## La17TiSn6O36 (001) (space group No. 1)
r2SCAN results
surface formation energy: 0.57 J/m^2

## Pd8TcSe15 (space group P1)
HSE06 results
calculated energy band gap: 0.18 eV